DFT results

PBEsol ΔSCF on r2SCAN+rVV10 geometries run on Ir(111)-(2×2)-O (θ = 1/4, fcc sites), Ru atom (bonded to 4 O) of intact adsorbed RuO4, adsorbed at an areal density of 0.98/nm² (remark: not checked against measurements; a bond of the surface opens; less sure for a transition metal in a compound) finished: ΔBE(Ru 3d5/2) vs. Ru bonded to 4 O in gas-phase RuO4, after adding the work function Φ of the adsorbate-free surface = -6.88 eV
r2SCAN ΔSCF on r2SCAN+rVV10 geometries run on clean RuAl(110), surface Ru atom (bonded to 6 Al and 4 Ru, and to 2 C of the adsorbate; 0.2 Å above the adsorbate-free surface's top heavy atom) beside intact adsorbed hexafluoroacetylacetone (enol), adsorbed at an areal density of 1.00/nm² (remark: its lab check passed, but had no case like this) finished: ΔBE(Ru 3d5/2) vs. the substrate peak = 0.33 eV, initial-state part of BE(Ru 3d5/2) − BE(substrate Ru 3d5/2) = 0.26 eV, final-state component of the Ru 3d5/2 CLS (referenced to the substrate line) = 0.07 eV
RPBE ΔSCF on r2SCAN+rVV10 geometries run on clean (110) surface of molybdenum, Ru atom (bonded to 8 C, and to Mo of the surface) of intact adsorbed RuCpEt(CO)2, adsorbed at an areal density of 0.89/nm² (remark: not checked against measurements; less sure for a transition metal in a compound) finished: core-level Ru 3d5/2 binding-energy shift (relative to Ru bonded to 8 C in gaseous RuCpEt(CO)2, after adding the adsorbate-free surface's work function) = -2.08 eV
PBEsol ΔSCF on r2SCAN+rVV10 geometries run on Ru(0001), with a quarter layer of O in hcp hollows (2×2), Ru atom (in C8H10O2Ru; bonded to 6 C, and to 2 Ru of the surface) of the adsorbed product of the step Ru(dmbd)(CO)3 → Ru(dmbd)(CO)2* + CO* (dmbd = 2,3-dimethylbutadiene), coverage 0.99 per nm² (remark: not checked against measurements; the product may have lower forms; less sure for a transition metal in a compound) finished: core-level Ru 3d5/2 binding-energy shift (relative to Ru bonded to 7 C in gaseous Ru(dmbd)(CO)3, after adding the adsorbate-free surface's work function) = -1.92 eV
RPBE ΔSCF on r2SCAN+rVV10 geometries run on gaseous (benzene)(1,3-cyclohexadiene)ruthenium (Ru(C6H6)(chd)), Ru atom (bonded to 10 C), free gas-phase molecule (remark: its lab check passed, but lacked some of these elements; less sure for a transition metal in a compound) finished: core-level Ru 3d5/2 binding-energy shift (relative to Ru bonded to 10 C in gaseous RuCp2) = -0.37 eV
PBEsol ΔSCF on r2SCAN+rVV10 geometries run on surface-hydroxylated (0001) α-Al2O3 (areal density of bridging OH = 15.3 nm⁻²), Ru atom (in C8H8O2Ru; bonded to 6 C, and to O of the surface) of the adsorbed product of the step Ru(chd)(CO)3 → Ru(chd)(CO)2* + CO (chd = 1,3-cyclohexadiene), adsorbed at an areal density of 0.73/nm² (remark: not checked against measurements; the product may have lower forms; less sure for a transition metal in a compound) finished: core-level Ru 3d5/2 binding-energy shift (relative to Ru bonded to 7 C in gaseous Ru(chd)(CO)3) = -1.90 eV
PBEsol ΔSCF on r2SCAN+rVV10 geometries run on OH-terminated α-cristobalite SiO2(101) bearing 4.9 single Si–OH groups per square nanometer, Ru atom (in a molecule with no bond to the surface; bonded to 10 C) of intact adsorbed (benzene)(1,3-cyclohexadiene)ruthenium, adsorbed at an areal density of 0.61/nm² (remark: not checked against measurements; less sure for a transition metal in a compound) finished: core-level Ru 3d5/2 binding-energy shift (relative to Ru bonded to 10 C in gaseous Ru(C6H6)(chd)) = 0.14 eV
HSE06 ΔSCF on r2SCAN+rVV10 geometries run on β-Si3N4(0001) with 6.0 NH2 and 6.0 NH per nm², Ru atom (in C8H10O2Ru; bonded to 6 C, and to N of the surface) of the adsorbed product of the step Ru(dmbd)(CO)3 → Ru(dmbd)(CO)2* + CO (dmbd = 2,3-dimethylbutadiene), coverage 0.67 per nm² (remark: not checked against measurements; the product may have lower forms; less sure for a transition metal in a compound) finished: core-level Ru 3d5/2 binding-energy shift (relative to Ru bonded to 7 C in gaseous Ru(dmbd)(CO)3) = -2.36 eV
r2SCAN ΔSCF on r2SCAN+rVV10 geometries run on hydroxylated m-HfO2(-111) with terminal and bridging OH coverages of 2.3 and 2.3 nm⁻², Ru atom (bonded to 7 C) of intact adsorbed tricarbonyl(2,3-dimethylbutadiene)ruthenium, adsorbed at an areal density of 0.76/nm² (remark: not checked against measurements; less sure for a transition metal in a compound) finished: core-level Ru 3d5/2 binding-energy shift (relative to Ru bonded to 7 C in gaseous Ru(dmbd)(CO)3) = 0.08 eV, initial-state part of the Ru 3d5/2 shift (relative to Ru bonded to 7 C in gaseous Ru(dmbd)(CO)3) = 0.97 eV, final-state (screening) part of the Ru 3d5/2 shift (relative to Ru bonded to 7 C in gaseous Ru(dmbd)(CO)3) = -0.89 eV